Calculated properties

Within r2SCAN+rVV10, a 2-atom zinc nucleus on the clean TiN(100) surface (lowest flat-lying form) is found to have a r$_{min}$(Zn-Zn) within the cluster of 2.65 Å, a nearest-neighbor distance to a surface N atom of 2.23 Å, a net Bader charge of the cluster of -0.19 e, a sum of the Hirshfeld spin moments of the cluster atoms of 0.0 Bohr magnetons and a metal–support adhesion energy of the whole cluster, with the free cluster held in its adsorbed shape (positive if bound) of 1.21 eV. Zn_3 cluster adsorbed on Cu(100) (lowest flat-lying form) was studied in r2SCAN+rVV10, where its r$_{min}$(Zn-Zn) within the cluster equals 2.54 Å, its nearest-neighbor distance to a surface Cu atom equals 2.43 Å, its net Bader charge of the cluster equals 0.36 e, its sum of the Hirshfeld spin moments of the cluster atoms equals 0.0 Bohr magnetons and its metal–support adhesion energy of the whole cluster, with the free cluster held in its adsorbed shape (positive if bound) equals 5.44 eV. Within r2SCAN+rVV10, Zn_6 on Si(111):CH$_{3}$, one CH$_{3}$ per outermost Si atom (lowest flat-lying form) is found to have a r$_{min}$(Zn-Zn) within the cluster of 2.56 Å, a nearest-neighbor distance to a surface H atom of 2.92 Å, a net Bader charge of the cluster of 0.07 e, a sum of the Hirshfeld spin moments of the cluster atoms of 0.0 Bohr magnetons and a metal–support adhesion energy of the whole cluster, with the free cluster held in its adsorbed shape (positive if bound) of 0.85 eV. Within DFT-PBEsol, the clean Ta-terminated θ-TaN(0001) surface with an adsorbed Zn_5 cluster (lowest flat-lying form) is found to have a r$_{min}$(Zn-Zn) within the cluster of 2.59 Å, a nearest-neighbor distance to a surface Ta atom of 2.53 Å, a net Bader charge of the cluster of -1.06 e, a sum of the Hirshfeld spin moments of the cluster atoms of 0.0 Bohr magnetons and a metal–support adhesion energy of the whole cluster, with the free cluster held in its adsorbed shape (positive if bound) of 9.63 eV.